Simulation summary

We ran r2SCAN+rVV10 on mercuric bromoiodide [No. 36] and found that its shear modulus G is 6 GPa and its Young's modulus (Y) is 14 GPa.
We ran r2SCAN+rVV10 on the ZnSb₂(110) surface [No. 14] and found that its E_surf is 0.44 J/m^2.
When the nitrosyl fluoroborate(203) surface [No. 19] is calculated with r2SCAN+rVV10, the E_surf is 0.27 J/m^2.
When rhombohedral LaNiO₃ is calculated with DFT-r2SCAN, the second-largest principal plasma energy ħω_p as a fraction of the largest is 0.97, the solar absorptance αs (flat surface) is 69 %, the visible light transmittance of a film 200 nm thick is 0.00 %, the negative of the ratio of the real to the imaginary part of the permittivity at 555 nm is 0.00, the optical reflectivity at a wavelength of 555 nm is 24 % and the reflectivity difference ΔR between polarisations at λ = 555 nm is 2 points.